When the band of the bend of SiH bonded to C and two Cl (2 modes per cell) at the reacting site after the step SiH2Cl2(g) → SiHCl2* + H* (at the two atoms of one dimer (bare Si and bare C)) on clean Si(001)-(2×1) surface (2.4 nm² per periodic cell) is calculated with rev-vdW-DF2 (remark: not checked against measurements; the product may have lower forms), the per-cell infrared absorption intensity for light polarized normal to the surface is 47 km/mol.

When the band of the Si-O stretch of OH bonded to Si (mixed with the motion of the slab's own bonds; symmetric Si-O stretch of OH bonded to Si; 4 modes per cell) at the reacting site before the step O-H* + HfCl4 → O-HfCl3* + HCl on amorphous SiO₂ surface carrying 4.1 × 10¹⁴ OH/cm² (1.5 nm² per periodic cell) is calculated with rev-vdW-DF2 (remark: not checked against measurements; one small patch, and a learned potential made the glass), the per-cell infrared absorption intensity for light polarized normal to the surface is 250 km/mol.

When the band of the symmetric N-H stretch of weakly hydrogen-bonded NH2 bonded to Si (4 modes per cell) at the reacting site after the step N-H* + MoF6 → N-MoF5* + HF on β-Si₃N₄(0001) (NH₂: 6.0 nm⁻², NH: 6.0 nm⁻²) (1.5 nm² per periodic cell) is calculated with rev-vdW-DF2 (remark: not checked against measurements; the product may have lower forms), the per-cell infrared absorption intensity for light polarized normal to the surface is 27 km/mol.

When the band of the bend of OH bonded to two Al and Mo (the 3rd highest in wavenumber of 4 such; one mode per cell) at the reacting site after the step O-H* + MoOCl4 → O-MoOCl3* + HCl on hydroxylated α-Al2O3(0001), with 15.3 bridging OH per nm² (1.4 nm² cell) is calculated with PBEsol (remark: not checked against measurements; the product may have lower forms), the per-cell infrared absorption intensity for light polarized normal to the surface is 0.0 km/mol.

We ran r2SCAN+rVV10 on the band of the wag of GeH2 bonded to two Ge (mixed with the twist of GeH2 bonded to two Ge; 2 modes per cell) at the reacting site before the step H* + H* → H2(g) (with both atoms from the first of two neighbouring top atoms that aren't dimerised (GeH-H and GeH-H); each site atom also has an outer H) on Ge(001)-(2×1):H surface (2.6 nm² per periodic cell) (remark: not checked against measurements; this method's intensities are noisy on Si and Ge, and weak ones by twofold or more) and found that its per-cell infrared absorption intensity for light polarized normal to the surface is 0.0 km/mol.

We ran PBEsol on the band of the Al-N stretch of NH3 bonded to Al (mixed with the motion of the slab's own bonds; wag of NH2 bonded to Al; 4 modes per cell) on (3 NH₂ + NH₃)/AlN(0001) with one adsorbate atop every surface Al (1.0 nm² per periodic cell) (remark: not checked against measurements; the slab has an unscreened polarization field) and found that its per-cell infrared absorption intensity for light polarized normal to the surface is 6.2 km/mol.

When the band of the bend of OH bonded to three Zn (mixed with the wag of OH2 bonded to Zn; the lower in wavenumber of 2 such; 4 modes per cell) on ZnO(10-10) (wurtzite, hydroxylated, terminal OH 3.0/nm², bridging OH 3.0/nm², H₂O 3.0/nm²) (1.3 nm² per periodic cell) is calculated with PBEsol (remark: not checked against measurements; rough, from few k-points), the IIR per cell (in-plane, x + y) is 900 km/mol.